{"compound": "Nb3VC3Si", "space_group": "P3m1", "method": "r2SCAN meta-GGA", "ΔE_f [eV/atom]": -0.62}